According to GAM, BaSrW2O8 (I-4) (remark: doubtful) has a hole mass (harmonic mean over directions) of 3.232 m_e. At the DFT-LDA level, tetragonal Rb2SeCl4Br2 (No. 139) shows a hole mass (harmonic mean over directions) of 1.764 m_e. According to rev-vdW-DF2, trigonal ordered Ga0.625Al0.375Te0.125Se0.875 (No. 156) has a hole mass (harmonic mean over directions) of 0.268 m_e. According to mTASK, orthorhombic NaAs3O4Br2 (No. 38) has a hole mass (harmonic mean over directions) of 0.992 m_e. According to r2SCAN meta-GGA, orthorhombic AuCs4H3 (No. 69) (Fmm2 ordering) (remark: doubtful) has a hole mass (harmonic mean over directions) of 0.903 m_e. According to GGA-PBEsol, orthorhombic Cd2CaSSe2 (No. 44) has a hole mass (harmonic mean over directions) of 1.307 m_e, a shear modulus (Hill average) of 8.69 GPa, a Young's modulus (Hill average) of 24.58 GPa, a Poisson's ratio (Hill average) of 0.414 and a longitudinal speed of sound in a polycrystal of 3.686 km/s. According to r2SCAN+D3(BJ), Hg3GeO4 (P1) (+1.5% biaxial strain in the (100) plane, other dimensions held) (remark: doubtful) has a hole mass (harmonic mean over directions) of 1.184 m_e. According to r2SCAN+rVV10, cubic ordered Zr0.75Ti0.25O2 (No. 215) (at p = 5 GPa) has a hole mass (harmonic mean over directions) of 2.297 m_e.